compound	space group	system	functional	remark	average volume per atom [Å³/atom]
Sn$_{2}$H$_{2}$Cl$_{4}$	P2$_{1}$/c, monoclinic	-	PBEsol+D3	doubtful: it relaxed to a cell whose proportions differ from the given one's by over 8%	22.7
In$_{2}$Pb	Fm$\bar{3}$m, cubic	-	DFT-PBEsol	-	31.4
Fe$_{6}$RuGe	P4/mmm, tetragonal	-	PET-OMat-S (machine-learned potential)	-	12.0
RbLi3S2	C2/m	-	DFT-PBEsol	-	20.1
Ag2CoSiTe4	I-42m	-	DFT-PBEsol	-	27.4
NbIrNiAl	P42/mmc	-	DFT-r2SCAN	-	14.3
VRh$_{8}$	I4/mmm, tetragonal	P = 6 GPa	HISS	-	13.0
TiVO$_{4}$	Pmc2$_{1}$, orthorhombic	-	SevenNet-0 (machine-learned potential)	-	16.9
HfZr2PtAu2Al3	Amm2	-3% biaxial strain in the (001) plane	DFT-r2SCAN	-	17.5
Be2SnGePAs3	P1	at 1.5 GPa	DFT-PBEsol	-	19.8
Sc$_{4}$AuCu$_{2}$Zn	R$\bar{3}$m, rhombohedral	-	DFT-HSE06	-	18.4
UCu$_{2}$P$_{2}$O$_{10}$	C2/m, monoclinic	-	DFT-r2SCAN	-	13.1
RuCo$_{3}$Si$_{8}$	Cmmm, orthorhombic	P = 8 GPa	DFT-PBEsol	-	12.6
Cu5Zn4In	P4/mmm	+0.8% uniaxial strain along [110]	DFT-r2SCAN	-	13.3
RuCo$_{2}$GeSi$_{2}$	Amm2, orthorhombic	-	DFT-PBEsol	-	11.7
Ga5H9	I4mm	at 0.5 GPa	r2SCAN+D3(BJ)	-	15.0
HfZr$_{4}$MoSi$_{4}$	P4/m, tetragonal	-	BEEF-vdW	-	17.8
Co$_{5}$Ga$_{4}$Al	P4/mmm, tetragonal	-0.75% uniaxial strain parallel to [110]	PET-OMat-S (machine-learned potential)	-	11.9
Mo$_{5}$Cr	C2/m, monoclinic	-	DFT-PBEsol	-	14.7
Cr$_{2}$Ga	I4/mcm, tetragonal	-	DFT-PBEsol	-	12.7
Cd$_{2}$GeSiP$_{4}$	I$\bar{4}$, tetragonal	-	DFT-PBEsol	-	21.6
CoPt2In3	P-3m1	-	DFT-PBEsol	-	16.8
BaTl$_{2}$O$_{4}$	Cmcm, orthorhombic	+0.5% uniaxial strain parallel to [001]	DFT-r2SCAN	-	15.8
Sn$_{4}$Ge$_{2}$Se$_{3}$Te$_{3}$	P2/m, monoclinic	+1% isotropic strain within the (001) plane	DFT-r2SCAN	-	28.1
NbRuIr$_{2}$	P4/mmm, tetragonal	-	optB88-vdW	-	15.0
Au$_{3}$Al$_{5}$	Pmmm, orthorhombic	-	EAM (force field)	-	16.9
PtAg2CuAl4	P3m1	-	PET-OMat-S (machine-learned potential)	-	16.2
SnSi$_{4}$C$_{3}$Ge$_{2}$	Imm2, orthorhombic	-	r2SCAN+rVV10	-	16.0
Fe$_{3}$Co$_{2}$Ni	P$\bar{3}$m1, trigonal	-	MACE-MPA-0 (machine-learned potential)	-	11.7
PtCo$_{2}$Ni$_{2}$Si$_{10}$	R3m, rhombohedral	-	GFN1-xTB (tight binding)	doubtful: it relaxed to a cell whose proportions differ from the given one's by over 8%	15.6
Al$_{3}$N$_{2}$As	Cmc2$_{1}$, orthorhombic	+0.75% isotropic strain within the (001) plane	DFT-HSE06	-	13.5
Zr2SeS	P-3m1	-	DFT-r2SCAN	-	18.8